Calculations on Ta5NbRh2 in P-4m2 with DFT-r2SCAN yield a Ta 5d contribution to N(EF) in states per eV per Ta atom of 0.36, a Nb 4d contribution to N(EF) in states per eV per Nb atom of 0.44 and a Rh 4d contribution to N(EF) in states per eV per Rh atom of 0.30. With DFT-r2SCAN, we obtain for Sn4PtPd3La2 in P-4m2, #115 a La 5d contribution to N(EF) in states per eV per La atom of 0.86, a La 4f contribution to N(EF) in states per eV per La atom of 0.10, a Pd 4d contribution to N(EF) in states per eV per Pd atom of 0.25, a Pt 5d contribution to N(EF) in states per eV per Pt atom of 0.39, a Sn 5s contribution to N(EF) in states per eV per Sn atom of 0.053 and a Sn 5p contribution to N(EF) in states per eV per Sn atom of 0.45.